Ca$_6$VO$_8$ [I4/mmm], neutral Ca self-interstitial, 30-atom cell, chemical potentials of the pure elements by WC (remark: doubtful: it includes the strain energy of another functional's geometry) => E$_{form}$ -2.2 eV
Fe$_3$PtNi$_8$ [P2/m], neutral Fe-on-Ni antisite defect (site 5 of 5), 24-atom cell, chemical potentials of the pure elements by DFT-r2SCAN (remark: doubtful: it includes the strain energy of another functional's geometry) => E$_{form}$ 0.2 eV